First-principles data

GaOSc₃ in Pm3̄m, neutral vacancy on the O sublattice, 40-atom cell; DFT (r2SCAN); average displacement of first-nearest-neighbor atoms away from the defect site: -0.009 Å; max. displacement of host atoms: 0.009 Å
AuGaSe2 in I-42m, (101) surface, 15.4 Å film; PET-OMAD-S (machine-learned potential); E_surf: 0.3 J m-2
(010) Br₂O₂Pb₄S surface in C2/m, 8.1 Å film; DFT (PBEsol); E_surf: 0.4 J m-2
BaRhBiO6 in P312, (11-20) surface, 10.8 Å film; hybrid DFT (HSE06); theoretical VBM–CBM gap: 1.4 eV
AgAuCl₄Cs₂F₂ in Fmmm; DFT (PBEsol); formation energy per atom: -1.3 eV atom⁻¹
PtAu in P4/nmm, (110) surface, 7.9 Å film; EAM (force field); E_surf: 0.9 J m-2
MgCd3Se4 in P3m1, neutral Cd vacancy (site 2 of 3), 32-atom cell, from the pure elements; DFT (r2SCAN); E_f: 3.9 eV
clinopyroxene CaZnGe2O6 in C2/c, (001) surface, 5.2 Å film; hybrid DFT (HSE06); E_surf: 0.8 J m-2
AlNi₂V in P4/mmm, neutral Al antisite on the Ni site, 32-atom cell; DFT (r2SCAN); average displacement of first-nearest-neighbor atoms away from the defect site: 0.046 Å; max. displacement of host atoms: 0.107 Å
Ge₂Na₂O₆SZr in P1, far pair; DFT (PBEsol) (remark: doubtful: the reference from which the result counts may be unsound); defect pairing energy (negative when pairing is favourable): 0.579 eV
Ga3TeSeS in Cm, sheet, 1 layer; r2SCAN+D3(BJ); harmonic average of the effective mass of holes over crystal directions: 0.227 m0
AsCuF₅ in C2/c, two-dimensional (2D) nanosheet, 1 layer; r2SCAN+D3(BJ) (remark: not the ground state); cleavage energy Ecl: 0.3 J m-2
(112̄0) O3-CoNaO₂ surface in R3̄m, 5.8 Å film; DFT (r2SCAN) (remark: doubtful: the run may have ended in a false, metastable or unconverged electronic or spin state); E_surf: 1.9 J m-2
thortveitite (Sc2Si2O7) in C2/m, Br substituting for O (site 3 of 3), 1 in 21; AM05; net spin magnetic moment per cell: 1 μ_B; maximum site-projected spin moment: 0.318 μ_B
ordered Ba₂IrAl₀.₅Ga₀.₅ in Pm; DFT (r2SCAN); atomic volume: 37 A^3/atom
Ba₂BiCuO₆ in I4/mmm; HSEsol; theoretical HOMO-LUMO gap: 0.000 eV
AuBr₃Cs₄ in Cmmm, neutral Cs self-interstitial, 32-atom cell; DFT (PBEsol); net spin magnetic moment per cell: 0.999 μ_B; maximum site-projected spin moment: 0.044 μ_B
Sr2AgPdNi2Au6 in C2; WC (remark: doubtful: it includes the strain energy of another functional's geometry); excess enthalpy over a mechanical mixture of P6̄m2 Sr₂AgPdAu₈ and P6̄m2 Sr₂AgPdNi₈: -5.042 meV atom⁻¹
RuTa₃ in Fm3̄m; DFT (PBEsol); density of states within about 0.4 eV of the Fermi energy: 0.629 states/eV per atom
(010) CaO₃Zr surface in Cmcm, 10.3 Å film; DFT-LDA; E_vac − E_CBM: 1.6 eV
TaW2Mo4 in Cm, (010) surface, 4.7 Å film; hybrid DFT (HSE06); theoretical VBM–CBM gap: 0.0 eV
O₈Ti₂VW in Cmmm; vdW-DF-cx (remark: not the ground state); density of states within about 0.4 eV of the Fermi energy: 0.478 states/eV per atom; spin polarization near EF: 46.08 %; maximum site-projected spin moment: 1.919 μ_B
(101̄0) La₃Pt₂RhSn₃ surface in P6̄2m, 13.1 Å film; DFT (r2SCAN); density of states within about 0.2 eV of the Fermi energy: 0.421 states/eV per atom
MnTe2 in P-3m1, Ga substituting for Mn, 1 in 9; r2SCAN+rVV10; substitution energy: 1.1 eV
(101) F₄O₂Rb₂Te surface in I4/m, 10.2 Å film; hybrid DFT (HSE06); E_vac − E_CBM: 2.1 eV
stannite Cu₂GeTe₄Zn; HISS (remark: doubtful); theoretical largest gap near EF: 0.822 eV
TiPdSi in Pnma; r2SCAN+D3(BJ) (remark: doubtful: it includes the strain energy of another functional's geometry); formation energy per atom: -0.9 eV atom⁻¹
BaLaSi₂ in Cmcm; hybrid DFT (HSE06); formation energy per atom: -0.7 eV atom⁻¹
(112̄0) Cu₂Ge₂Mg₂Y surface in R3̄m, 6.3 Å film; hybrid DFT (HSE06) (remark: doubtful: it includes the strain energy of another functional's geometry); E_surf: 1.1 J m-2
(001) Fe₄P₂Sc surface in P4₂/mnm, 8.8 Å film; PBEsol+DMFT; highest long-lived on-site d-electron moment in the paramagnetic (PM) phase: 1.785 μ_B; highest instantaneous on-site magnetic moment of the d electrons: 2.313 μ_B
Ga₅Mg in C2/m; MACE-MPA-0 (machine-learned potential); bulk modulus K: 46 GPa
Na2LiTeF in P4/mmm; PET-MAD-S 1.6 (machine-learned potential) (remark: doubtful: the cell and its end members may not have kept one structure); excess enthalpy over a mechanical mixture of Pm3̄m Na₃TeF and Pm3̄m Li₃TeF: 32.25 meV atom⁻¹